Relaxed structures from a DFT study of Ni(CO)4 adsorbed on Ni/Si-terminated NiSi(111) precovered with 6.9 CO per nm²

They can include metastable forms and reference structures, such as a clean host or a free molecule. Learned potentials proposed many of the starting structures, and made any amorphous part.

A slab (C12Ni43O12Si48), relaxed in rev-vdW-DF2 with the first 51 atoms held:
115
Lattice="12.2077 0 0 -3.6401 9.4845 0 0 0 27.5" pbc="T T F"
Si 10.925 0.632 6
Si 5.643 3.794 6
Si 0.36 6.955 6
Ni 10.224 2.833 6.214
Ni 4.942 5.995 6.214
Ni -0.341 9.156 6.214
Si 5.426 0.475 6.349
Si 0.144 3.637 6.349
Si 7.069 6.798 6.349
Si 1.746 1.488 6.425
Si 8.671 4.65 6.425
Si 3.389 7.811 6.425
Ni 3.874 2.291 6.56
Ni -1.409 5.453 6.56
Ni 5.516 8.614 6.56
Si 8.455 1.331 6.774
Si 3.172 4.492 6.774
Si -2.11 7.654 6.774
Ni 6.365 2.25 7.511
Ni 1.083 5.412 7.511
Ni 8.008 8.573 7.511
Ni -0.119 1.743 7.78
Ni 6.806 4.905 7.78
Ni 1.523 8.066 7.78
Si 9.998 2.662 8.517
Si 4.716 5.824 8.517
Si -0.567 8.985 8.517
Ni 2.372 1.702 8.731
Ni 9.297 4.863 8.731
Ni 4.015 8.025 8.731
Si 6.102 0.357 8.942
Si 4.499 2.505 8.866
Si 0.82 3.518 8.942
Si -0.783 5.667 8.866
Si 7.745 6.68 8.942
Si 6.142 8.828 8.866
Ni 8.229 1.16 9.077
Ni 2.947 4.321 9.077
Ni -2.336 7.483 9.077
Si 0.603 0.2 9.291
Si 7.528 3.361 9.291
Si 2.246 6.522 9.291
Ni 10.721 1.119 10.028
Ni 5.438 4.28 10.028
Ni 0.156 7.441 10.028
Ni 4.236 0.612 10.296
Ni -1.046 3.773 10.296
Ni 5.879 6.934 10.296
Si 2.147 1.531 11.033
Si 9.072 4.692 11.033
Si 3.789 7.854 11.033
Ni 1.446 3.711 11.193
Ni 6.669 0.578 11.289
Ni 8.331 6.918 11.279
Si -1.719 7.706 11.344
Si 8.848 1.41 11.363
Si 3.588 4.538 11.4
Si -0.049 5.543 11.417
Si 6.848 8.752 11.448
Si 5.169 2.39 11.499
Ni 0.4 0.048 11.627
Ni 7.285 3.155 11.572
Ni 2.043 6.315 11.618
Si 6.606 5.377 11.849
Si 1.325 8.533 11.831
Si -0.364 2.261 11.867
Ni -1.929 5.755 12.617
Ni 4.53 6.335 12.577
Ni 4.926 8.992 12.636
Ni -0.791 9.432 12.581
Ni 9.676 3.139 12.717
Ni 3.296 2.626 12.817
Si 1.279 3.468 13.505
Si 8.169 6.656 13.601
Si 6.482 0.318 13.683
Si 7.75 3.569 13.842
Si -1.006 7.469 13.843
Ni 7.64 8.918 13.817
Si 1.086 0.697 13.883
Si 9.611 1.142 13.903
Si 4.246 4.404 13.936
Ni 0.561 5.674 13.85
Si 2.65 6.775 13.873
Ni 5.657 2.544 14.063
Si 5.666 7.577 14.202
Ni 1.059 8.398 14.248
Si 3.843 1.081 14.336
Ni -0.631 2.268 14.3
Si -1.478 4.414 14.317
Ni 6.381 5.379 14.268
C -2.452 6.471 14.545
C 8.145 0.161 14.637
C 3.335 5.535 15.275
O 4.862 8.489 15.417
C 2.327 1.012 15.55
O 9.973 5.429 15.482
C 0.536 5.404 15.618
C 8.007 8.722 15.552
Ni 7.321 1.763 15.795
C 5.536 2.564 15.972
C 6.452 5.546 16.048
C 0.933 8.367 16.041
C -0.617 2.292 16.092
O 3.374 5.594 16.471
O 2.06 1.075 16.706
C 8.385 2.962 16.654
O 8.152 8.55 16.682
O 0.563 5.214 16.754
O 4.876 2.85 16.895
C 7.095 0.601 17.18
O -0.636 2.297 17.239
O 6.569 5.695 17.179
O 0.812 8.347 17.182
O 8.896 3.612 17.448
O 3.487 9.445 18.124

A slab (C12Ni43O12Si48), relaxed in rev-vdW-DF2 with the first 51 atoms held:
115
Lattice="12.2077 0 0 -3.6401 9.4845 0 0 0 27.5" pbc="T T F"
Si 10.925 0.632 6
Si 5.643 3.794 6
Si 0.36 6.955 6
Ni 10.224 2.833 6.214
Ni 4.942 5.995 6.214
Ni -0.341 9.156 6.214
Si 5.426 0.475 6.349
Si 0.144 3.637 6.349
Si 7.069 6.798 6.349
Si 1.746 1.488 6.425
Si 8.671 4.65 6.425
Si 3.389 7.811 6.425
Ni 3.874 2.291 6.56
Ni -1.409 5.453 6.56
Ni 5.516 8.614 6.56
Si 8.455 1.331 6.774
Si 3.172 4.492 6.774
Si -2.11 7.654 6.774
Ni 6.365 2.25 7.511
Ni 1.083 5.412 7.511
Ni 8.008 8.573 7.511
Ni -0.119 1.743 7.78
Ni 6.806 4.905 7.78
Ni 1.523 8.066 7.78
Si 9.998 2.662 8.517
Si 4.716 5.824 8.517
Si -0.567 8.985 8.517
Ni 2.372 1.702 8.731
Ni 9.297 4.863 8.731
Ni 4.015 8.025 8.731
Si 6.102 0.357 8.942
Si 4.499 2.505 8.866
Si 0.82 3.518 8.942
Si -0.783 5.667 8.866
Si 7.745 6.68 8.942
Si 6.142 8.828 8.866
Ni 8.229 1.16 9.077
Ni 2.947 4.321 9.077
Ni -2.336 7.483 9.077
Si 0.603 0.2 9.291
Si 7.528 3.361 9.291
Si 2.246 6.522 9.291
Ni 10.721 1.119 10.028
Ni 5.438 4.28 10.028
Ni 0.156 7.441 10.028
Ni 4.236 0.612 10.296
Ni -1.046 3.773 10.296
Ni 5.879 6.934 10.296
Si 2.147 1.531 11.033
Si 9.072 4.692 11.033
Si 3.789 7.854 11.033
Ni 1.431 3.71 11.199
Ni 6.68 0.588 11.288
Ni 8.32 6.896 11.3
Si -1.733 7.703 11.347
Si 8.86 1.425 11.368
Si 3.57 4.522 11.39
Si -0.072 5.532 11.429
Si 6.85 8.75 11.439
Si 5.17 2.391 11.512
Ni 0.403 0.036 11.625
Ni 7.3 3.163 11.597
Ni 2.038 6.318 11.567
Si 1.344 8.537 11.822
Si -0.373 2.264 11.867
Si 6.564 5.367 11.862
Ni 4.47 6.315 12.592
Ni 4.935 8.986 12.629
Ni -0.761 9.444 12.551
Ni -1.946 5.796 12.653
Ni 3.268 2.613 12.809
Ni 9.671 3.162 12.759
Si 1.25 3.481 13.536
Si 8.063 6.596 13.617
Si 6.495 0.333 13.675
Ni 0.556 5.676 13.753
Si -0.893 7.485 13.786
Ni 7.626 8.87 13.805
Si 1.091 0.675 13.855
Si 9.618 1.123 13.887
Si 7.738 3.57 13.898
Si 4.153 4.374 13.95
Si 2.582 6.72 13.861
Ni 5.644 2.553 14.076
Ni -0.619 2.192 14.222
Si 5.611 7.548 14.196
Ni 1.11 8.408 14.221
Si 3.829 1.073 14.335
Ni 6.252 5.331 14.274
C 8.148 0.165 14.637
Si 10.37 4.502 14.553
C 9.566 6.194 14.621
O -1.918 7.31 15.125
C 3.12 5.397 15.276
O 4.845 8.481 15.414
C 2.311 0.973 15.537
C -0.149 5.11 15.453
C 7.935 8.696 15.554
Ni 7.302 1.752 15.806
C -0.671 2.235 16.021
C 5.501 2.53 15.98
C 0.956 8.266 16.007
C 6.271 5.524 16.051
O 3.004 5.398 16.464
O 0.208 5.173 16.576
O 2.026 1.012 16.689
C 8.322 2.991 16.654
O 8.014 8.542 16.692
O 4.842 2.803 16.907
O 0.828 8.163 17.14
C 7.07 0.576 17.179
O -0.723 2.213 17.167
O 6.319 5.67 17.188
O 8.798 3.704 17.421
O 3.443 9.411 18.117

A slab (C12Ni43O12Si48), relaxed in rev-vdW-DF2 with the first 51 atoms held:
115
Lattice="12.2077 0 0 -3.6401 9.4845 0 0 0 27.5" pbc="T T F"
Si 10.925 0.632 6
Si 5.643 3.794 6
Si 0.36 6.955 6
Ni 10.224 2.833 6.214
Ni 4.942 5.995 6.214
Ni -0.341 9.156 6.214
Si 5.426 0.475 6.349
Si 0.144 3.637 6.349
Si 7.069 6.798 6.349
Si 1.746 1.488 6.425
Si 8.671 4.65 6.425
Si 3.389 7.811 6.425
Ni 3.874 2.291 6.56
Ni -1.409 5.453 6.56
Ni 5.516 8.614 6.56
Si 8.455 1.331 6.774
Si 3.172 4.492 6.774
Si -2.11 7.654 6.774
Ni 6.365 2.25 7.511
Ni 1.083 5.412 7.511
Ni 8.008 8.573 7.511
Ni -0.119 1.743 7.78
Ni 6.806 4.905 7.78
Ni 1.523 8.066 7.78
Si 9.998 2.662 8.517
Si 4.716 5.824 8.517
Si -0.567 8.985 8.517
Ni 2.372 1.702 8.731
Ni 9.297 4.863 8.731
Ni 4.015 8.025 8.731
Si 6.102 0.357 8.942
Si 4.499 2.505 8.866
Si 0.82 3.518 8.942
Si -0.783 5.667 8.866
Si 7.745 6.68 8.942
Si 6.142 8.828 8.866
Ni 8.229 1.16 9.077
Ni 2.947 4.321 9.077
Ni -2.336 7.483 9.077
Si 0.603 0.2 9.291
Si 7.528 3.361 9.291
Si 2.246 6.522 9.291
Ni 10.721 1.119 10.028
Ni 5.438 4.28 10.028
Ni 0.156 7.441 10.028
Ni 4.236 0.612 10.296
Ni -1.046 3.773 10.296
Ni 5.879 6.934 10.296
Si 2.147 1.531 11.033
Si 9.072 4.692 11.033
Si 3.789 7.854 11.033
Ni 8.353 6.883 11.244
Ni 6.698 0.592 11.33
Ni 1.39 3.751 11.343
Si 6.858 8.72 11.338
Si 8.855 1.391 11.365
Si 5.228 2.422 11.443
Si 3.578 4.553 11.402
Si -0.126 5.561 11.419
Si -1.7 7.686 11.418
Ni 2.018 6.322 11.53
Ni -3.214 9.478 11.54
Ni 7.348 3.205 11.64
Si -0.279 2.207 11.862
Si 6.551 5.407 11.882
Si 1.32 8.527 11.869
Ni 9.824 3.097 12.605
Ni 4.985 8.9 12.613
Ni -0.767 9.46 12.604
Ni 3.331 2.613 12.657
Ni -2.028 5.742 12.799
Ni 4.427 6.297 12.751
Ni 7.491 8.813 13.518
Ni 0.439 5.658 13.646
Si 8.192 6.64 13.582
Si 6.55 0.251 13.689
Si 0.952 0.321 13.848
Ni 5.99 2.56 13.806
Si 1.206 3.499 13.835
Si 2.451 6.654 13.794
Si 9.599 1.103 13.855
Si 8.092 3.916 13.873
Si -1.013 7.471 13.943
Si 4.269 4.298 13.967
Si 3.982 1.196 14.252
Ni -0.563 1.99 14.254
Ni 6.287 5.337 14.307
Si 5.704 7.584 14.296
Ni 1.071 8.46 14.302
Si -1.281 4.281 14.389
C 8.174 0.094 14.58
C 2.87 3.207 14.627
C -2.159 8.421 15.241
O 3.21 2.112 15.48
C 6.296 2.356 15.547
C 9.319 4.07 15.548
O 4.891 8.538 15.474
C -0.616 1.819 16.039
C 6.385 5.453 16.095
C 1.113 8.415 16.095
O -2.34 8.373 16.42
O 6.41 2.193 16.682
O 9.053 3.937 16.697
O 3.56 6.082 16.87
O -0.642 1.68 17.177
O 6.484 5.539 17.234
O 1.177 8.37 17.239
C 2.941 5.421 17.579
O -0.786 5.388 17.66
C 0.2 4.971 18.075
O 2.383 1.561 18.444
C 2.159 2.682 18.495
Ni 1.844 4.47 18.633
C 2.077 4.931 20.373
O 2.231 5.232 21.467

A slab (C12Ni43O12Si48), relaxed in rev-vdW-DF2 with the first 51 atoms held:
115
Lattice="12.2077 0 0 -3.6401 9.4845 0 0 0 32.5" pbc="T T F"
Si 10.925 0.632 6
Si 5.643 3.794 6
Si 0.36 6.955 6
Ni 10.224 2.833 6.214
Ni 4.942 5.995 6.214
Ni -0.341 9.156 6.214
Si 5.426 0.475 6.349
Si 0.144 3.637 6.349
Si 7.069 6.798 6.349
Si 1.746 1.488 6.425
Si 8.671 4.65 6.425
Si 3.389 7.811 6.425
Ni 3.874 2.291 6.56
Ni -1.409 5.453 6.56
Ni 5.516 8.614 6.56
Si 8.455 1.331 6.774
Si 3.172 4.492 6.774
Si -2.11 7.654 6.774
Ni 6.365 2.25 7.511
Ni 1.083 5.412 7.511
Ni 8.008 8.573 7.511
Ni -0.119 1.743 7.78
Ni 6.806 4.905 7.78
Ni 1.523 8.066 7.78
Si 9.998 2.662 8.517
Si 4.716 5.824 8.517
Si -0.567 8.985 8.517
Ni 2.372 1.702 8.731
Ni 9.297 4.863 8.731
Ni 4.015 8.025 8.731
Si 6.102 0.357 8.942
Si 4.499 2.505 8.866
Si 0.82 3.518 8.942
Si -0.783 5.667 8.866
Si 7.745 6.68 8.942
Si 6.142 8.828 8.866
Ni 8.229 1.16 9.077
Ni 2.947 4.321 9.077
Ni -2.336 7.483 9.077
Si 0.603 0.2 9.291
Si 7.528 3.361 9.291
Si 2.246 6.522 9.291
Ni 10.721 1.119 10.028
Ni 5.438 4.28 10.028
Ni 0.156 7.441 10.028
Ni 4.236 0.612 10.296
Ni -1.046 3.773 10.296
Ni 5.879 6.934 10.296
Si 2.147 1.531 11.033
Si 9.072 4.692 11.033
Si 3.789 7.854 11.033
Ni 8.35 6.883 11.25
Ni 6.7 0.593 11.329
Ni 1.389 3.75 11.342
Si 6.857 8.721 11.338
Si 8.858 1.394 11.37
Si 5.233 2.423 11.443
Si 3.576 4.55 11.398
Si -0.127 5.562 11.418
Si -1.701 7.688 11.418
Ni 2.018 6.323 11.533
Ni -3.214 9.479 11.541
Ni 7.352 3.209 11.644
Si -0.285 2.207 11.865
Si 6.549 5.406 11.883
Si 1.322 8.528 11.869
Ni 9.818 3.099 12.62
Ni 4.986 8.904 12.614
Ni -0.767 9.461 12.604
Ni 3.332 2.608 12.653
Ni 4.426 6.296 12.738
Ni -2.032 5.744 12.798
Ni 7.489 8.817 13.519
Ni 0.44 5.66 13.643
Si 8.182 6.64 13.591
Si 6.549 0.253 13.688
Si 0.95 0.321 13.849
Ni 5.997 2.563 13.807
Si 1.209 3.497 13.822
Si 2.454 6.65 13.799
Si 9.598 1.103 13.873
Si 8.105 3.943 13.899
Si -1.011 7.474 13.941
Si 4.262 4.292 13.958
Si 3.988 1.197 14.254
Ni -0.561 1.995 14.26
Ni 6.264 5.335 14.31
Si 5.708 7.581 14.287
Ni 1.072 8.461 14.296
Si -1.267 4.283 14.384
C 8.17 0.084 14.581
C 2.867 3.201 14.624
C -2.154 8.426 15.24
O 3.206 2.109 15.478
C 6.345 2.364 15.541
O 4.883 8.519 15.47
C 9.345 4.2 15.566
C -0.53 1.863 16.052
C 6.204 5.437 16.104
C 1.151 8.412 16.091
O -2.325 8.378 16.422
O 6.494 2.208 16.673
O 9.077 4.248 16.721
O -0.468 1.759 17.192
O 6.12 5.511 17.245
O 1.255 8.372 17.231
O -0.77 7.83 19.833
O 6.74 7.467 20.354
C -1.652 8.257 20.427
O 0.292 2.315 20.655
C 7.653 8.044 20.737
C 0.387 1.202 20.913
Ni -3.083 8.929 21.314
C -2.881 8.712 23.099
O -2.771 8.585 24.233
